Within DFT-r2SCAN, a pair made of gallium replacing silicon and a fluorine interstitial defect (Ga_{Si}–F_{i}) in 4H-SiC (4H polytype, charge 0, on the Si site with 4 C at 1.89 to 1.90 Å, atom: Ga with 1 F at 1.83 Å, 3 C at 1.91 to 1.96 Å and 1 Si at 2.64 Å, part of the defect) is found to have a Bader charge of Ga (ground state) of 1.36 e.